Computed values

Task: estimate the PET-OMAD-S (machine-learned potential) result for Mg2Cd2S3Se [Cmmm].
Answer: formation energy from the elements -0.95 eV/atom